Calculated properties

We ran r2SCAN+rVV10 on an I atom (in a molecule with no bond to the surface; bonded to Si; one of 4 alike) of intact adsorbed SiI4 on amorphous SiO2 with 4.1 OH per nm² (coverage 0.69 per nm²) (remark: one small patch, and a learned potential made the glass; the surface is metastable, as it has a lower form) and found that its d(I–Si) is 2.42 Å and its z − z(top heavy atom of the adsorbate-free surface) is 2.2 Å.